Computed values

| Crystal | Symmetry | Case | Theory | Remark | Result |
|---|---|---|---|---|---|
| diamond-cubic Ge | Fd-3m | In–In complex (In_Ge–In_Ge), total spin moment of 0 μB in the 0 charge state and 1 μB in the -1 charge state | r2SCAN meta-GGA | the pair isn't bound at some charges; such barriers missed their lab check, and real ones can be far lower | classical electron trapping barrier from configuration-coordinate potential energy curves, defect charge 0 before capture 0.08 eV |
| gaseous Pt(CO)2(NMe3) | - | name: dicarbonyl(trimethylamine)platinum | G0W0@ωB97X-D3(BJ)//ωB97X-D3(BJ) | not checked against measurements | negative of the energy of occupied level 13 relative to vacuum, counted from the highest, degenerate levels grouped 16.8 eV; negative of the energy of occupied level 14 relative to vacuum, counted from the highest, degenerate levels grouped 17.1 eV; negative of the energy of occupied level 15 relative to vacuum, counted from the highest, degenerate levels grouped 18.3 eV; negative of the energy of occupied level 16 relative to vacuum, counted from the highest, degenerate levels grouped 18.6 eV; negative of the energy of occupied level 17 relative to vacuum, counted from the highest, degenerate levels grouped 20.6 eV; negative of the energy of occupied level 18 relative to vacuum, counted from the highest, degenerate levels grouped 23.7 eV |
| clean W(110) surface | - | Cl atom (in Cl4W; bonded to W, and to W of the surface; one of 3 alike) of reacted WCl6 (split into Cl4W (on W) and 2 × Cl (on W)), adsorbed at a surface density of 0.88 × 10¹⁴ per cm² | r2SCAN ΔSCF on r2SCAN+rVV10 geometries | its lab check passed, but had no case like this; other products may be lower | Cl 2p3/2 binding energy (referenced to the Fermi level, calibrated to one measured line) 199.02 eV |
| amorphous Cu₅₀Zr₅₀ with one Zr atom replaced by Ti | - | averaged over sites | RPBE on r2SCAN geometries | not checked against measurements; a learned potential made the glass; only 1 site gave a value; sites were chosen for an easy hop of the host's atom | solute–vacancy binding energy for an adjacent Zr vacancy (positive = attraction) -0.22 eV |
| Ta | Im-3m | self-supporting film (orientation (111), thickness 2.96 nm), 31-layer slab | r2SCAN meta-GGA | magnetic here, unlike the bulk, perhaps spuriously; functionals differ widely on its moments | max. site magnetic moment 0.65 μ_B; algebraically smallest magnetic moment on any atom (largest moment defined as positive) -0.65 μ_B; summed site magnetic moments Σm_i per 31-atom cell 0.00 μ_B |
| tungsten carbide (W₂C) | P-31m | diffusion of interstitial Cl, at the energy maximum along the (001) in-plane migration path, 6 W and 5 C around Cl | r2SCAN meta-GGA | - | q_Bader(Cl) -0.90 e; QTAIM atomic basin volume of Cl 12.8 Å³ |
| B adatom on Rh(111) | - | - | RPBE | the same calculation in r2SCAN+rVV10 missed its lab check on barriers | activation energy for adatom hopping along the easiest direction 0.478 eV |
| intermediate of the gas-phase reaction Ru(C2H5)Cp(CO)2 + Si(NH2)4 → Ru(C2H5)(NH2)(CO)2 + Si(NH2)3(cyclo[CHCHCHCHCH]) | - | singlet, with both the old and the new bonds; second reactant: a molecular model of an amino group; surface modeled: silicon nitride | ωB97X-D3(BJ) | - | ΔS with respect to the free reactants at 298 K and 1 bar -212.3 J/(mol K); bond length d_Ru–N of the additional bond between the two reacting species 2.15 Å; Mayer bond order of the additional Ru–N bond between the two reactants 0.47; Hirshfeld charge of the first reactant fragment 0.03 e |
| the reaction Al(C2H5)2(EtCp)* → Al(C2H5)2* + (EtCp)* on Al-terminated Ni2Al3(10-11) | - | - | harmonic transition-state theory on r2SCAN+rVV10//rev-vdW-DF2 | the same calculation in rev-vdW-DF2 missed its lab check on barriers; an adsorbate's ring lies on the surface, and has nearly left its metal | log10 of the forward rate constant in s⁻¹ at 200 °C 12.4; log10 of the forward rate constant in s⁻¹ at 300 °C 12.5; log10 of the forward rate constant in s⁻¹ at 400 °C 12.5 |
| bare GaSb(110) | - | etch step *Ga + *SbH2 + HF(g) → *Ga-F + SbH3(g) (HF turning SbH2 into SbH3; once the site has reacted with 2 HF), 1.58 nm² cell | RPBE//r2SCAN+rVV10 | not checked against measurements; the reference surface relaxed to a lower form | adsorption energy E_ads prior to reaction, with negative values for exothermic adsorption -0.25 eV; energy of the separated products relative to the separated reactants 0.50 eV; energy change from the separated reactants to the products as adsorbed, desorption not included 0.63 eV |
| a-In–Ga–Zn–O with cation ratio In:Ga:Zn = 5:1:6 | - | O atom (bonded to 3 In and 1 Zn at 2.00 to 2.28 Å), sample 5, generated by quenching, no defect introduced | r2SCAN meta-GGA | such values missed their lab check; a learned potential made the glass; the sign means little, as η is near 1 | NQCC C_Q for ¹⁷O 1.77 MHz; electric field gradient asymmetry parameter 0.90 |
| Si(100)-(2×1), with one H on each dimer atom | - | those unreacted Si-H bonds that were held in place (6 per cell) around the step Si-H* + MoO2Cl2 → Si-MoO2Cl* + HCl, 1.2 nm² cell | finite-field PBEsol | not checked against measurements; another conformer than in r2SCAN+rVV10; the product may have lower forms; each bond is taken as a local mode | total IR absorption intensity of these bonds' stretches in the step's product state (E-field along the surface normal) 33 km/mol |